{"formula": "Mn3InAl5", "sg": "P4/nmm", "xc": "r²SCAN", "V/N [Å3/atom]": 15}
{"formula": "La4Y2O9", "sg": "C2/m", "xc": "r²SCAN", "calculated bandgap [eV]": 3.9}
{"formula": "Ag2Cu3O6", "sg": "P-1", "xc": "HSE", "V/N [Å3/atom]": 13}
{"formula": "Al2MoSe4", "sg": "C2/c", "xc": "r²SCAN+rVV10", "formation energy from the elements [eV per atom]": -0.7}